crystal & space group & method & abs. cross section per particle volume (small sphere in water, 400–700 nm) [μm²/μm³] & abs. cross section per particle volume (small sphere in water, 700–1350 nm) [μm²/μm³] \\
\hline
Ag$_{3}$Br$_{4}$ & I4$_{1}$/amd & r²SCAN+rVV10 & 6.7 & 14 \\
ordered Sr$_{0.5}$Ca$_{0.5}$Ga & Cmcm & r2SCAN & 27 & 7.4 \\
MoNiZr$_{4}$ & F$\bar{4}$3m & r2SCAN & 12 & 4.4 \\
MgZr2In2 & P4/mbm & r2SCAN & 18 & 5.0 \\